Calculated properties

At the PBEsol on HSE06 geometries level, $\mathrm{S_{N}}$–$\mathrm{Mg_{Al}}$ in w-AlN (charge +1, spin 1/2, about Cs symmetry, nucleus: S with 3 Al at 2.19 to 2.22 Å and 1 Mg at 2.35 Å, part of the defect, 3.16 Å from the atom with the most spin) (remark: the sign means little, as η is near 1) shows a ³³S quadrupolar coupling constant C$_Q$ of -3.81 MHz.
According to DD-PBE0 on HSE06 geometries, $\mathrm{S_{O}}$–$\mathrm{Cu_{Zn}}$ in wurtzite ZnO (P6$_3$mc) (charge 0, spin 1/2, about Cs symmetry, nucleus: S with 1 Cu at 2.22 Å and 3 Zn at 2.25 to 2.26 Å, part of the defect, 2.22 Å from the atom with the most spin) has a ³³S quadrupolar coupling constant C$_Q$ of -7.17 MHz and a Voronoi spin population of the atom of 0.121 electrons.
According to PBEsol on HSE06 geometries, $\mathrm{S_{N}}$–$\mathrm{C_{B}}$ in c-BN (charge +1, spin 1/2, about C3v symmetry, nucleus: S with 3 B at 1.77 Å and 1 C at 1.99 Å, part of the defect, 1.99 Å from the atom with the most spin) has a ³³S quadrupolar coupling constant C$_Q$ of 3.42 MHz and a Voronoi spin population of the atom of 0.167 electrons.
According to r2SCAN on HSE06 geometries, $\mathrm{S_{O}}$–$\mathrm{Li_{Ga}}$ in β-Ga$_2$O$_3$ (C2/m) (charge +1, spin 1/2, on the Ga site with 4 O at a mean 1.84 Å and the O site with 3 Ga at a mean 1.91 Å, about C1 symmetry, nucleus: S with 1 O at 1.59 Å, 1 Ga at 2.38 Å and 1 Li at 2.47 Å, part of the defect and with the most spin) (remark: this charge is never the stable one) has a ³³S quadrupolar coupling constant C$_Q$ of 44.5 MHz and a Voronoi spin population of the atom of 0.627 electrons.
According to DD-PBE0 on HSE06 geometries, Mn on Ga's site next to S on N's site in wurtzite GaN (P63mc) (charge +1, spin 2, about Cs symmetry, nucleus: S with 3 Ga at 2.24 to 2.26 Å and 1 Mn at 2.34 Å, part of the defect, 2.34 Å from the atom with the most spin) has a ³³S quadrupolar coupling constant C$_Q$ of 4.16 MHz and a Voronoi spin population of the atom of 0.072 electrons.
According to DD-PBE0 on HSE06 geometries, $\mathrm{S_{Ge}}$–$\mathrm{Bi_{Ge}}$ in diamond-cubic Ge (Fd$\bar{3}$m) (at the measured lattice, charge 0, spin 1/2, about Cs symmetry, nucleus: S with 3 Ge at 2.31 to 2.67 Å, part of the defect, 2.67 Å from the atom with the most spin) (remark: this charge is never the stable one; sensitive to the k-mesh) has a ³³S quadrupolar coupling constant C$_Q$ of 21.3 MHz and a Voronoi spin population of the atom of 0.124 electrons.
According to r2SCAN on HSE06 geometries, $\mathrm{S_{O}}$–$\mathrm{B_{Si}}$ in α-quartz SiO$_2$ (charge 0, spin 1/2, about C1 symmetry, nucleus: S with 1 Si at 2.09 Å, part of the defect and with the most spin) has a ³³S quadrupolar coupling constant C$_Q$ of -41.4 MHz and a Voronoi spin population of the atom of 0.854 electrons.
According to PBEsol on HSE06 geometries, $\mathrm{S_{O}}$ in HfZrO$_4$ (Pc) (polar orthorhombic phase, Hf and Zr in alternate (001) planes, charge +1, spin 1/2, on the O site with 2 Hf and 1 Zr at a mean 2.11 Å, about C1 symmetry, nucleus: S with 2 Hf at 2.37 to 2.47 Å, 1 Zr at 2.50 Å and 2 O at 2.60 to 2.65 Å, part of the defect and with the most spin) (remark: this charge is never the stable one) has a ³³S quadrupolar coupling constant C$_Q$ of -30.3 MHz and a Voronoi spin population of the atom of 0.546 electrons.
At the r2SCAN on HSE06 geometries level, $\mathrm{Va_{O}}$–$\mathrm{S_{O}}$ in monoclinic HfO$_2$ (P2$_1$/c) (charge -1, spin 1/2, on the O site with 3 Hf at a mean 2.08 Å and the O site with 3 Hf at a mean 2.08 Å, about C1 symmetry, nucleus: S with 4 Hf at 2.37 to 3.03 Å and 1 O at 2.72 Å, part of the defect, 2.37 Å from the atom with the most spin) (remark: this charge is never the stable one) shows a ³³S quadrupolar coupling constant C$_Q$ of -5.94 MHz and a Voronoi spin population of the atom of 0.037 electrons.